Computed values

r²SCAN+rVV10 gives Ba2IrAgN [P4/mmm] a free-carrier plasma frequency of 4.27 eV, a vF,rms of 6.87 ×10⁵ m/s, a product of resistivity and mean free path of 19.2 ×10⁻¹⁶ Ω m², a minimum unscreened plasma frequency of 3.31 eV, a Drude plasma energy (maximum over directions) of 5.72 eV and a ρλ product along the best axis of 12.1 ×10⁻¹⁶ Ω m².
r²SCAN predicts that trigonal Ni2S3Tl [#164] has a mh (∥ ab) of 0.54 m0 and a mh* (∥ c) of 0.40 m0.
r²SCAN gives monoclinic BaIrO5Zn [#15] an average volume of barium atoms by Bader partitioning of 22.7 Å³, an average volume of zinc atoms by Bader partitioning of 11.1 Å³, an average volume of iridium atoms by Bader partitioning of 10.7 Å³ and an average volume of oxygen atoms by Bader partitioning of 13.4 Å³.
r²SCAN predicts that hexagonal BMgRh3 [#194] has a CIE 1976 lightness of 83, a CIE 1976 a* coordinate of 0.00, a b* coordinate in CIELAB colour space of 2 and a CIE 1976 a,b chroma of 2.
HSE gives triclinic K3S6Tl2U [#2] a calculated band gap Eg of 0.71 eV.
r²SCAN predicts that orthorhombic Ni2PtRb2S4 [#69] has a 4p orbital population per Rb atom (occupied states) of 6.0, a DOS-weighted average of E − E_VBM over occupied Rb 4p states of -11.52 eV, a 3d orbital population per Ni atom (occupied states) of 8.7, a DOS-weighted average of E − E_VBM over occupied Ni 3d states of -1.37 eV, a 5d orbital population per Pt atom (occupied states) of 8.7 and a DOS-weighted average of E − E_VBM over occupied Pt 5d states of -2.91 eV.
r²SCAN predicts that La2Rh2Al [Cmce] has an imaginary dielectric function ε2 (interband only) at 3 eV of 15 and an imaginary dielectric function ε2 (interband only) at 5 eV of 7.1.
r²SCAN gives LuWO4Cl [C2/m] a volume per atom of 16.8 Å^3/atom.
r²SCAN+rVV10 predicts that triclinic C10H7BrClNO [#2] has a calculated smallest direct band-gap energy Eg,dir of 2.79 eV.
r²SCAN gives NiScPa2S5 [Cmc21] a size of the spin moment per protactinium atom with spin-orbit interaction included of 0.57 Bohr magnetons and a net spin moment with SOC of 0.12 μB per formula unit.
r²SCAN gives monoclinic BaF3 [#11] a dNN(F–F) of 1.99 Å and a dNN(Ba–F) of 2.60 Å.
r²SCAN+rVV10 gives CaPuBr4 [C2/m] a net magnetization of 1.00 μB per atom.
r²SCAN gives tetragonal Cu2LaSc [#123] a free-carrier plasma frequency of 4.91 eV, a vF,rms of 4.97 ×10⁵ m/s, a product of resistivity and mean free path of 10.6 ×10⁻¹⁶ Ω m², a minimum unscreened plasma frequency of 4.28 eV, a Drude plasma energy (maximum over directions) of 5.20 eV and a ρλ product along the best axis of 9.59 ×10⁻¹⁶ Ω m².
r²SCAN+rVV10 gives monoclinic CaGe3Se4 [#6] an average net Bader charge per Ca atom of 1.48 e, an average net Bader charge per Ge atom of 0.70 e and an average net Bader charge per Se atom of -0.90 e.
r²SCAN gives rhombohedral Cu2La3Pt7 [#166] a ratio of absorption cross-section to particle volume for a small sphere suspended in water at wavelengths of 400 to 700 nm of 14 μm²/μm³ and a ratio of absorption cross-section to particle volume for a small sphere suspended in water at wavelengths of 700 to 1350 nm of 4.1 μm²/μm³.
r²SCAN+rVV10 predicts that monoclinic AsBiTe4Tl2 [#10] has a 6s orbital population per Tl atom (occupied states) of 1.9, a DOS-weighted average of E − E_VBM over occupied Tl 6s states of -5.30 eV, a 6p orbital population per Tl atom (occupied states) of 1.2, a 6s orbital population per Bi atom (occupied states) of 2.0, a DOS-weighted average of E − E_VBM over occupied Bi 6s states of -10.90 eV and a 6p orbital population per Bi atom (occupied states) of 2.6.